{"compound": "amorphous InGaZnO4", "system": "Ga atom (bonded to 4 O; 3.84 Å from the defect) at an O vacancy holding two H (charge +2; as one H on metal and a hydroxyl; the missing O was bonded to 3 In and 1 Zn; nearest metals In at 1.8 Å, Zn at 2.0 Å, In at 2.4 Å, In at 2.6 Å and Ga at 3.5 Å)", "method": "LAK on r²SCAN geometries", "remark": "such values missed their lab check; a learned potential made the glass; includes a lasting rearrangement of the glass; the sign means little, as η is near 1", "⁷¹Ga NMR quadrupolar coupling parameter C_Q [MHz]": 22.4}